First-principles data

Cd8Al [I4/mmm] was studied in r2SCAN-L, where its volume equals 21.7 Å³ per atom.
Within PBEsol, Sr2CdCu [R3m] is found to have a volume of 34.2 Å³ per atom.
La2OCl [R-3m] was studied in AM05, where its density of states within about 0.2 eV of the Fermi level equals 0.615 states/eV per atom and its mean Fermi velocity equals 4.655 10⁵ m/s.
Tl2Au2Se3S [Amm2] was studied in optB88-vdW, where its density of states within about 0.2 eV of the Fermi level equals 0.076 states/eV per atom.